Calculated properties

Task: estimate the DFT-r2SCAN result for Ca1 P1 Pt3 (space group P4mm, #99).
Answer: ρ_ph(300 K) in the ab plane 37.54 μΩ-cm, c-axis electron-phonon resistivity at 300 K 16.94 μΩ-cm, EPC constant λ 0.728 and electronic mean free path at T = 300 K 5.762 nm

Q: What does DFT-r2SCAN give for Al3 Ca1 Fe2 (space group P4/mmm, #123)?
A: The crystal density is 3.960 g/cm³, the mean distance to the closest neighbouring atom is 2.661 Å, the lattice parameter a is 3.107 Å, the lattice parameter c is 10.11 Å and the average of the 8 shortest interatomic distances from the Fe site is 2.575 Å.

Q: What does r²SCAN+D3(BJ) give for Po3 S5 Se1 (space group P1, #1) (remark: doubtful)?
A: The average electron effective mass is 0.34 m_0.

Task: estimate the WC result for Fe1 In1 Mn2 (space group P4/mmm, #123) (remark: doubtful: it includes the strain energy of another functional's geometry).
Answer: ΔE_f 0.32 eV/atom

Q: What does DFT-r2SCAN give for V3 W5 (space group Im3̄m, #229) (-0.75% biaxial strain in the (110) plane)?
A: The V/N is 14.7 Å3/atom.

Task: estimate the DFT-r2SCAN result for Ba2 F2 Fe1 O2 (space group I4/mmm, #139).
Answer: magnetic moment 0.56 Bohr magnetons per atom

Q: What does DFT-PBEsol give for C4 Nb2 V1 W1 (space group P3m1, #156)?
A: The ΔE_f is -0.18 eV/atom.

Q: What does DFT-r2SCAN give for ordered Cu₅Sn₀.₅Ge₀.₅ (space group C2/m, #12) (at 6 GPa)?
A: The V/N is 12.1 Å3/atom.

Task: estimate the r²SCAN+SOC result for Ga3 Ge1 Mg6 Si2 (space group C2, #5) (-1.6% biaxial strain in the (001) plane).
Answer: calculated band gap 0.00 eV

Q: What does DFT-PBEsol give for Be1 Cd2 Te4 Zn1 (space group R3m, #160) (+2% biaxial strain in the (0001) plane)?
A: The frequency of the lowest Γ-point optical mode (negative values denote imaginary frequencies) is 26.81 cm^-1.

Q: What does PET-OMat-S (machine-learned potential) give for O3 Zn1 Zr1 (space group R3̄, #148)?
A: The G_H is 30.39 GPa, the polycrystalline Young's modulus (Hill) is 85.32 GPa, the elastic stiffness coefficient c11 is 269.9 GPa, the elastic stiffness coefficient c12 is 154.5 GPa, the elastic stiffness coefficient c13 is 82.02 GPa and the elastic stiffness coefficient c33 is 196.6 GPa.

Task: estimate the r²SCAN+rVV10 result for Bi1 Sc3 Se1 Te5 (space group Cm, #8) (-2% biaxial strain in the (100) plane).
Answer: frequency of the lowest Γ-point optical mode (negative values denote imaginary frequencies) 46.14 cm^-1

Task: estimate the DFT-PBEsol result for ScCoFeGe2 (space group I-4m2).
Answer: K_0 151 GPa

Q: What does DFT-r2SCAN give for Cu2 La1 Lu1 O2 Se2 (space group P4mm, #99)?
A: The ε(0) is 21.0.

Task: estimate the WC result for PbZnSSe (space group P3m1).
Answer: calculated smallest direct gap 1.276 eV

Q: What does vdW-DF-C09 give for Au2 Ni1 Zn1 (space group P4/mmm, #123)?
A: The V/N is 14.6 Å3/atom.